Compound & Space group & Case & Theory & Remark & Result \\
\hline
dissociation of adsorbed CH$_{3}$CH$_{2}$CHC into adsorbed CH$_{3}$CHCHC and H on Ru(10-15) & - & - & r²SCAN+rVV10//rev-vdW-DF2 & not checked against measurements & reaction energy E$_{rxn}$, non-interacting separate adsorbates -0.67 eV \\
rutile GeO2 & P42/mnm & Co on Ge's site, in its lowest form at each charge & HSE06 & the supercell may bias an open shell's anisotropy; not checked against measurements & CTL (0/-1) referenced to the valence band edge, cell volume changed hydrostatically by -1.5% 1.201 eV; CTL (0/-1) referenced to the valence band edge, cell volume changed hydrostatically by +1.5% 1.107 eV; defect level E(0/-1) − E$_{v}$, (001) biaxial strain of -2% 1.270 eV; defect level E(0/-1) − E$_{v}$, (001) biaxial strain of +2% 1.058 eV; (0/-1) charge transition level above the VBM at -1% strain under uniaxial stress along [100] 1.176 eV; (0/-1) charge transition level above the VBM at +1% strain under uniaxial stress along [100] 1.146 eV \\
monoclinic HfO$_{2}$ & - & Au$_{i}$ center, charge +2, spin 1/2, about Ci symmetry, nucleus: Hf with 7 O at 2.02 to 2.26 Å and 1 Au at 2.61 Å, 2.61 Å from the atom with the most spin, mean of 2 alike & HSE06 & hardly checked against measurements for such a metal; this charge is never the stable one; the isotropic part lacks core polarization & smallest-magnitude principal value of the ¹⁷⁷Hf hyperfine tensor -8.08 MHz; ¹⁷⁷Hf HFC principal value A$_{ii}$ (second largest in magnitude) -8.59 MHz; hafnium-177 hyperfine interaction tensor eigenvalue farthest from zero -10.1 MHz \\
α-quartz SiO2 & P3221 & interstitial C, net spin 0 μB at charge 0 and 1 μB at charge -1 & DD-r²SCAN & such values missed their lab check & vertical photoluminescence energy for electron capture at charge 0 1.46 eV; vertical excitation energy from the defect level to the CBM, initial charge state -1 5.61 eV; vertical emission energy for radiative capture of a hole by the defect in charge state -1 4.97 eV; optical ionization energy (vertical) for hole detrapping from charge 0 9.12 eV \\
bare tungsten(110) & - & reaction C5H13O2Si* → C3H7* + C2H6O2Si* at a full inhibitor layer of trimethoxy(propyl)silane (bound by Si(nPr)(OMe)3 → SiC5H13O2* + CH2O* + ½ H2; 2.0 per nm²), cell footprint 1.48 nm² & RPBE//r²SCAN+rVV10 & r2SCAN+rVV10 missed its lab check on layers' densities and losses; the products may lie far above their lowest places & ΔE$_{rxn}$ (adsorbed products) 1.14 eV \\
amorphous In-Ga-Zn oxide (In:Ga:Zn = 2:1:2) & - & O atom (bonded to 2 In and 2 Zn; to 2 In and 1 Zn without the defect; 2.98 Å from the defect) at an O vacancy holding one H (charge -1; as H on metal; the missing O was bonded to 1 In, 1 Ga and 2 Zn; nearest metals Ga at 1.5 Å, In at 1.9 Å, Zn at 2.2 Å, In at 3.0 Å and In at 3.6 Å) & r2SCAN & such values missed their lab check; a learned potential made the glass; metals trap two of the electrons, and in HSE06 such forms are almost never as stable as charge +1 & electric quadrupole coupling constant C_Q of the O-17 nucleus -2.54 MHz; EFG tensor asymmetry 0.15 \\
gas-phase dissociative ionization e⁻ + Si(OMe)2(OEt) → Si(OMe)(OEt) + OCH3⁺ (rearranged) + 2 e⁻ & - & - & PBE0-D3(BJ)//ωB97X-D3(BJ) & not checked against measurements & reaction threshold energy from thermochemistry at 0 K 10.14 eV \\
rhombohedral LiTaO$_{3}$ & R3c & LiNbO3-type structure, in hydrostatic tension & HSE06 on r²SCAN geometries & not checked against measurements & ideal strength under isotropic triaxial tension (estimated at the strain of the r²SCAN stress peak) 9.01 GPa \\
interstitial H in amorphous InGaZnO$_{4}$ (cooling rate of 3 × 10¹² K/s) & - & Δμ = 0 relative to ½H$_{2}$, E$_{F}$ = CBM, sample 6 with 168 atoms & HSE06 & a learned potential made the glass; the activation energy is too high, to judge by measurements & E$_{f}$ + E$_{m}$ (lowest formation energy, long-range migration barrier), q = +1 0.37 eV \\
product complex of the gas-phase ligand exchange Cu(Me-amd) + SiH2Cl2 → CuCl + SiH2ClN(C(CH3)(NCH3))(CH3) & - & singlet; Me-amd: N,N'-dimethylacetamidinate & ωB97X-D3(BJ) & - & Si–N separation for the bond created by the reaction 1.76 Å; silicon-nitrogen bond order from Mayer analysis for the bond that the reaction forms 0.98 \\
a-In–Ga–Zn–O with cation ratio In:Ga:Zn = 4:2:3 & - & In atom (bonded to 6 O at 2.12 to 2.38 Å), quenched, defect-free, sample ID 2 & r²SCAN with semicore states & such values missed their lab check, which had only other elements; a learned potential made the glass; the sign means little, as η is near 1 & QCC C_Q for In-115 187 MHz \\
W on the Si site at the (110) twin boundary in MnP-type NiSi & - & solute replacing Si at 1.9 Å from the GB plane, coverage of 1 atom per 0.68 nm² & r2SCAN & not checked against measurements & impurity segregation energy with respect to a substitutional lattice site in bulk NiSi (negative if bound) -0.60 eV \\